{"compound": "cubic Ir4N", "space_group": "Pm-3m, cubic", "method": "r²SCAN", "formation energy [eV/atom]": 0.84}
{"compound": "Mg2HfZrSb4", "space_group": "P2/m", "method": "HSE", "computed band gap [eV]": 0.00}
{"compound": "Sr2Mn4SnSi3", "space_group": "Amm2", "method": "PET-OMat-S (machine-learned potential)", "formation energy [eV/atom]": -0.26}
{"compound": "monoclinic Pd3RuGe4", "space_group": "Pm, monoclinic", "method": "GGA-PBEsol", "volume [Å³/atom]": 15.4}
{"compound": "orthorhombic Ga3Al3Mn2", "space_group": "C222, orthorhombic", "method": "HSE", "remark": "doubtful", "volume [Å³/atom]": 16.1}
{"compound": "tetragonal Mg3Ir4Fe", "space_group": "P4/mmm, tetragonal", "method": "MACE-MPA-0 (machine-learned potential)", "shear modulus (Hill average) [GPa]": 80.77, "Young's modulus (Hill average) [GPa]": 210.0, "elastic constant C11 [GPa]": 299.5, "elastic constant C12 [GPa]": 84.10, "elastic constant C13 [GPa]": 138.1, "elastic constant C33 [GPa]": 253.2}
{"compound": "rhombohedral CsGeF3", "space_group": "R3c, rhombohedral", "method": "SevenNet-0 (machine-learned potential)", "lowest optical phonon at the zone centre (negative if imaginary) [cm⁻¹]": 43.12}
{"compound": "Fr4AuBr3", "space_group": "Cmmm", "method": "TASK", "remark": "doubtful", "hole mass (harmonic mean over directions) [m_e]": 2.304}